ordered Hf0.25Zr0.75O2 in Pmm2, #25, neutral Cu(i) defect, 24-atom cell
functional: GGA-PBE
total spin magnetic moment of the cell: 1 μ_B
highest spin moment of any atom: 0.070 μ_B

Mg2TiGeO6 in R3, #146, F(O) defect (site 2 of 2), 1 in 24
functional: PW91
total spin magnetic moment of the cell: 0.999 μ_B
highest spin moment of any atom: 0.452 μ_B

CaCH2O3Cl in C2/m, #12, neutral V(Cl) defect, 32-atom cell
functional: PBE+D3
total spin magnetic moment of the cell: 1 μ_B
highest spin moment of any atom: 0.176 μ_B

W2MoCrN4 in P-3m1, #164, neutral V(W) defect, 32-atom cell
functional: r2SCAN+rVV10
remark: doubtful: the cells may be in different spin or electronic states, so their differences needn't come from the stated change
total spin magnetic moment of the cell: 11.67 μ_B

LiBiSn2O6 in R3, #146, Pb(Bi) defect, 1 in 4
functional: mBJ
total spin magnetic moment of the cell: 1 μ_B
highest spin moment of any atom: 0.183 μ_B

La2Si3O9 in P63/m, neutral La vacancy, 28-atom cell
functional: LDA
total spin magnetic moment of the cell: 3 μ_B
highest spin moment of any atom: 0.345 μ_B

NaLiTa2O4 in P-3m1, neutral Na-on-Ta antisite, under -0.8% of biaxial strain in the (0001) plane, 32-atom cell
functional: GGA-PBEsol
remark: doubtful
total spin magnetic moment of the cell: 0.301 μ_B
highest spin moment of any atom: 0.055 μ_B

RbNaHI in P4mm, #99, Te(I) defect, 25% Te
functional: PW91
total spin magnetic moment of the cell: 1 μ_B
highest spin moment of any atom: 0.318 μ_B

SrCrO2 in P4/mmm, #123, Au(Cr) defect, 1 in 8
functional: PBE+U
remark: doubtful: the moment doesn't fit the electron count, so bands are partly filled on this k-mesh
total spin magnetic moment of the cell: 3.889 μ_B
highest spin moment of any atom: 3.482 μ_B

HfO2 in P42/nmc, La substituting for Hf, 1 in 8
functional: GGA-PBEsol
total spin magnetic moment of the cell: 0.999 μ_B
highest spin moment of any atom: 0.086 μ_B

VF4, Sc(V) defect in a sheet, 1 in 4
functional: LDA
total spin magnetic moment of the cell: 2 μ_B
highest spin moment of any atom: 0.763 μ_B

ordered MgSn0.5Ge0.5O3 in R3, #146, Sb(Sn) defect, 1 in 4
functional: GGA-PBEsol
total spin magnetic moment of the cell: 0.926 μ_B
highest spin moment of any atom: 0.127 μ_B